DFT results

CO on alpha-cristobalite SiO2(101) bearing 4.9 surface OCH3 groups per nm², coverage 0.61 per nm², intact by HSE06-D3//r2SCAN+rVV10 (remark: not checked against measurements; at best metastable, as a reacted form is lower in r2SCAN+rVV10) => adsorption energy E_ads (negative = exothermic) -0.11 eV
amorphous indium zinc oxide with an atomic In:Zn ratio of 5:1, O atom (bonded to 3 In and 1 Zn; 2.98 Å from the defect) at an O vacancy holding two H (charge 0; as two H on metals; the missing O was bonded to 3 In; nearest metals In at 2.0 Å, In at 2.1 Å, In at 2.2 Å, In at 3.3 Å and Zn at 3.3 Å) by HSE06 on r2SCAN geometries (remark: such values missed their lab check; a learned potential made the glass) => ¹⁷O quadrupolar coupling constant C_Q -1.99 MHz
amorphous In-Ga-Zn oxide (In:Ga:Zn = 1:3:6), O atom (bonded to 1 In, 1 Ga and 1 Zn at 1.82 to 2.12 Å) (the lower in coupling of 2 such), defect-free, quenched sample 8 by r2SCAN with semicore states (remark: such values missed their lab check; a learned potential made the glass) => ¹⁷O quadrupolar coupling constant C_Q -4.39 MHz
elementary step Ru(C2H5)Cl3* → Ru(C2H4)Cl3* + H* at the Al/Ru-terminated (110) surface of RuAl by optB88-vdW//rev-vdW-DF2 (remark: the same calculation in rev-vdW-DF2 missed its lab check) => E_a from the adsorbed reactant 0.77 eV
In-Ga-Zn oxide (amorphous, 2:1:1 metal atomic ratio), In atom (bonded to 6 O; 3.76 Å from the defect) at interstitial H (charge -1; as a hydroxyl; nearest metals In at 2.4 Å, Ga at 2.5 Å, In at 2.8 Å, In at 2.8 Å and In at 3.2 Å) by r²SCAN (remark: not checked against measurements; a learned potential made the glass; it may ionize in a larger cell; metals trap two of the electrons, and in HSE06 such forms are almost never as stable as charge +1; includes a lasting rearrangement of the glass; without the cell's charged background, about 0.2 eV higher per unit of positive charge; with the core hole its sign may differ) => initial-state indium 1s core-electron binding energy minus its mean value in the film without defects 0.06 eV, In 1s binding energy shift without final-state effects, relative to the same atom in the absence of the defect 0.01 eV
amorphous HfO2 with 6.7 OH per nm², etch step *Hf + *OH + HF(g) + NH3(g) → *Hf-F + H2O(g) + NH3(g) (HF turning OH into H2O, with NH3 as the proton's relay), 1.19 nm² cell by HSE06-D3(BJ)//r2SCAN+rVV10 (remark: not checked against measurements; a better way to the gas may need less; a higher saddle may lie on the way; one patch of a glass that a learned potential made; the saddle covers only a later part of the step) => effective barrier including desorption, defined as the largest rise from any state to a later state 1.92 eV
isolated Bi adatom at the A-type step (square microfacet) of Ir(111) by transition-state theory on PBEsol with r2SCAN+rVV10's prefactor (remark: the same calculation in r2SCAN+rVV10 missed its lab check on barriers) => rate constant k(25 °C) per path for descent of the step by hopping 5.1e+08 s⁻¹, rate constant k(100 °C) per path for descent of the step by hopping 2.4e+09 s⁻¹, rate constant k(250 °C) per path for descent of the step by hopping 1.5e+10 s⁻¹, rate constant k(400 °C) per path for descent of the step by hopping 4e+10 s⁻¹
ruthenium [P63/mmc], Cl-Cl pair (Cl off-centre on a vacant Ru site), 96-site supercell, 3.22 Å apart, on lattice sites 3.79 Å apart, sharing no host neighbours, each Cl beside 3 Ru by r²SCAN (remark: this method missed its lab check on indium's pairs in Cu and Ag; may include binding to the vacancy beside Cl) => binding energy (positive for attraction) 0.168 eV